First-principles data

- Ba3VO6 (Cmc21): r²SCAN (remark: has imaginary modes; without LO-TO splitting) maximum zone-center phonon frequency (no LO-TO splitting) 836 cm-1